DFT results

formula, symmetry, method, energy offset between the first and second valence bands [eV]
GaS₉SbY₄, "Aea2, orthorhombic", r2SCAN, 0.00
potassium copper titanium telluride K₂Cu₂TiTe₄, "C222, orthorhombic", r2SCAN+rVV10, 0.64
sodium strontium tin oxide Na₂SrSn₃O₈, "R3m, rhombohedral", r2SCAN, 0.00
barium praseodymium neptunium oxide BaPrNpO₆, "P-31c, trigonal", r2SCAN, 0.08
La2AuInSe5, Cmc21, r2SCAN+rVV10, 0.01
As₃RbSi₃, "Pbam, orthorhombic", r2SCAN+rVV10, 0.00
BaLa2Te4, Pnma, r2SCAN+rVV10, 0.02
copper zirconium bromide Cu₂ZrBr₆, "R-3, rhombohedral", r2SCAN+rVV10, 0.00
SbPoCl, P3m1, r2SCAN+rVV10, 0.85
Sr3CaO4, Cmmm, r2SCAN, 0.00
yttrium(III) telluride, "C2/c, monoclinic", r2SCAN+rVV10, 0.00
Cs2ZnPdCl6, I4/mmm, r2SCAN+rVV10, 0.32